Calculated properties

Crystal; System; Method; Remark; Result
polar orthorhombic (Pca21) HfO2 with Gd on 12.5% of the cation sites and compensating vacancies on 3.12% of the O sites; (001) film at -2% biaxial strain, one quasi-random Hf28Gd4O62 cell; r2SCAN+rVV10; not checked against measurements; "a 5.151 Å; b-axis lattice constant 4.964 Å; cell parameter c 5.190 Å"
Pca2_1 HfO2 (010) slab in vacuum (8 cation layers); polar axis [001], H2O-covered surfaces (2 H2O/26 Å² each); LDA on r2SCAN+rVV10 geometries; the same calculation in r2SCAN+rVV10 missed its lab check; "surface energy γ (mean of both faces, relative to the crystal and free H2O at 0 K) -0.50 J/m²; reaction energy per H2O taken up by the bare film (negative if exothermic) -2.159 eV"
OH-terminated amorphous SiO2 (4.1 OH nm⁻²); "reaction [C5H8O2]H* + RuO4 → [C5H8O2]ORuO2(OH)* at a full inhibitor layer of pivalic acid (bound by tBuCOOH + OH* → C5H9O2* + H2O; 2.8 per nm²), lateral cell area 1.45 nm², under 10 Pa of gas"; transition-state theory on rev-vdW-DF2//r2SCAN+rVV10; "not checked against measurements; one patch of a glass that a learned potential made; the slab has a lower form; with estimated vibrations"; "kB T² d ln k/dT for the reaction from the adsorbed state at 250 °C 1.25 eV; log k (base 10, k in s⁻¹) for the surface reaction from the adsorbed state at 250 °C 0.1; log10 of the rate constant of the reverse reaction in s⁻¹ at 250 °C -3.4; log10 of the reactive sticking probability at 250 °C -12.0"
bare Cu(111); "reaction [C4H9S]* + HfCl4 → Cl* + [C4H9S]HfCl3 at a full inhibitor layer of butanethiol (bound by BuSH → C4H9S* + ½ H2; 6.1 per nm²), 1.48 nm² cell, gas at 10 Pa"; transition-state theory on optB88-vdW//r2SCAN+rVV10; "not checked against measurements; from a constrained structure, not a true saddle; the final products' energy is unknown; with estimated vibrations"; "log10 of the site-normalised net rate (s⁻¹) at 150 °C, parallel reactions not considered -42.2; log10 of the site-normalised net rate (s⁻¹) at 250 °C, parallel reactions not considered -34.1; log10 of the site-normalised net rate (s⁻¹) at 350 °C, parallel reactions not considered -28.6"
hydrogen interstitial in low-density a-InGaZnO4 with a density of 4.75 g cm⁻³; average over sites; HSE06 + transition-state theory with r2SCAN prefactors; "a learned potential made the glass; not checked against measurements; in r2SCAN it would probably ionise first at some sites"; "log10 k_hop(100 °C) in s⁻¹, minimum-Ea H migration between metal cations, defect charge -1 3.6; log10 k_hop(250 °C) in s⁻¹, minimum-Ea H migration between metal cations, defect charge -1 6.3; log10 k_hop(400 °C) in s⁻¹, minimum-Ea H migration between metal cations, defect charge -1 7.8"
gaseous SiH2F; name: fluorosilyl radical; ωB97M-V//ωB97X-D3(BJ); -; "ΔE_relax (cation, neutral geometry → cation geometry) -1.04 eV; anion relaxation energy (E_relaxed − E_neutral geometry) -0.55 eV"
amorphous oxide with a metal composition of In:Ga:Zn = 1:1:2; "O atom (bonded to 2 In and 1 Ga; 2.99 Å from the defect) at an O vacancy holding one H (charge +1; as H on metal; the missing O was bonded to 1 In, 1 Ga and 2 Zn; nearest metals Zn at 1.6 Å, In at 2.0 Å, Ga at 2.5 Å, Zn at 3.1 Å and Zn at 3.3 Å)"; HSE06 on r2SCAN geometries; "such values missed their lab check; a learned potential made the glass; includes a lasting rearrangement of the glass"; ¹⁷O quadrupole coupling C_Q (eQV_zz/h) 5.19 MHz
initially bare rutile TiO2(110), after adsorbing 0.9 HF per nm²; 1.15 nm² cell; HSE06//r2SCAN+rVV10; sensitive to the slab's thickness; modification-induced vacuum level shift, measured against the potential deep inside the slab 0.02 eV